Simulation summary

* C₁₆H₈F₄I₂N₂O₂ (P1̄, #2): r²SCAN+rVV10 magnitude of the N quadrupole coupling constant 1.81 MHz, highest N NQR frequency 1.39 MHz, I-site Vzz 131 ×10²¹ V/m², asymmetry parameter of the electric field gradient at I 0.08, magnitude of the I quadrupole coupling constant 2177 MHz, highest I NQR frequency 652 MHz
* CoBaF₄ (Cc, #9): r²SCAN+U magnitude of the Co quadrupole coupling constant 98.1 MHz, highest Co NQR frequency 21.0 MHz
* ZnPd₄Ni (P4/mmm, #123): r2SCAN meta-GGA magnitude of the Zn quadrupole coupling constant 4.27 MHz, highest Zn NQR frequency 1.28 MHz
* CdGdRbS₃ (Cmcm, #63): r²SCAN+rVV10 magnitude of the Gd quadrupole coupling constant 271 MHz, highest Gd NQR frequency 146 MHz, Cd-site Vzz -8.75 ×10²¹ V/m², asymmetry parameter of the electric field gradient at Cd 0.01
* Cs2TiTe3 (Cmcm): r²SCAN+rVV10 magnitude of the Ti quadrupole coupling constant 8.00 MHz, highest Ti NQR frequency 1.65 MHz
* BaPtCl₆ (barium hexachloroplatinate(IV)) (R3̄m, #166): r²SCAN+rVV10 magnitude of the Cl quadrupole coupling constant 54.0 MHz, highest Cl NQR frequency 27.4 MHz
* Sr₂BaNa₃Sb₃ (Amm2, #38): r²SCAN+rVV10 magnitude of the Sr quadrupole coupling constant 34.6 MHz, highest Sr NQR frequency 5.76 MHz
* In₂CaBa₂As₄ (C2/m, #12): r²SCAN+rVV10 magnitude of the Ca quadrupole coupling constant 4.03 MHz, highest Ca NQR frequency 0.864 MHz, In-site Vzz -9.36 ×10²¹ V/m², asymmetry parameter of the electric field gradient at In 0.89, magnitude of the In quadrupole coupling constant 175 MHz, highest In NQR frequency 27.2 MHz
* brannerite-type copper(II) metavanadate (C2/m, #12): r2SCAN meta-GGA magnitude of the V quadrupole coupling constant 6.15 MHz, highest V NQR frequency 1.30 MHz
* InPtPdLa (P6̄m2, #187): r2SCAN meta-GGA magnitude of the In quadrupole coupling constant 347 MHz, highest In NQR frequency 57.8 MHz
* AlZn₄Sr₂Ge₃ (P4̄m2, #115): r2SCAN meta-GGA magnitude of the Al quadrupole coupling constant 12.5 MHz, highest Al NQR frequency 3.75 MHz
* VBaSi₂O₇ (I4/m, #87): r²SCAN+U magnitude of the V quadrupole coupling constant 13.7 MHz, highest V NQR frequency 2.94 MHz, Si-site Vzz -1.75 ×10²¹ V/m², asymmetry parameter of the electric field gradient at Si 0.64
* Ga₄BaSb₂O₁₂ (I4/m, #87): r2SCAN meta-GGA magnitude of the Ga quadrupole coupling constant 10.4 MHz, highest Ga NQR frequency 5.29 MHz, Sb-site Vzz 4.87 ×10²¹ V/m², asymmetry parameter of the electric field gradient at Sb 0.12, magnitude of the Sb quadrupole coupling constant 64.0 MHz, highest Sb NQR frequency 19.1 MHz
* BaInGe2 (Pnma): r2SCAN meta-GGA magnitude of the In quadrupole coupling constant 201 MHz, highest In NQR frequency 33.4 MHz
* AlMoV₆ (Amm2, #38): r2SCAN meta-GGA magnitude of the Al quadrupole coupling constant 2.42 MHz, highest Al NQR frequency 0.704 MHz
* LiSi2B (P42/nmc): r2SCAN meta-GGA magnitude of the B quadrupole coupling constant 0.296 MHz, highest B NQR frequency 0.149 MHz